Within r2SCAN, La4Co2Sn5 (space group C2/m) is found to have a largest atomic moment of 1.67 μB, a magnetisation of 0.00 T, a size of the spin polarisation at Fermi level of 0.00 % and a lead of parallel spins over the best other order of -12 meV per magnetic atom.
BiNi2AlO6 (space group P21) was studied in r2SCAN+U+rVV10 (remark: the magnetic order is undecided), where its largest atomic moment equals 1.67 μB, its magnetisation equals 0.00 T and its lead of parallel spins over the best other order equals -26 meV per magnetic atom.